Computed values

[r2SCAN+rVV10] bare Cu2O(111), Si atom (in C3H7Cl2Si; bonded to C and 2 Cl, and to O of the surface) of reacted Si(nPr)Cl3 (split into C3H7Cl2Si (on Cu and O) and Cl (on Cu)), coverage 0.81 per nm² (remark: another termination may be more stable; the surface is metastable, as it has a lower form; includes a rearrangement of the slab; other products may be lower): Si-C bond distance = 1.84 Å, shortest Si–Cl bond = 2.03 Å, maximum bond distance r_max(Si–Cl) = 2.15 Å, d(Si–O_surf) = 1.62 Å, height along the surface normal, measured from the adsorbate-free slab's topmost heavy atom = 1.6 Å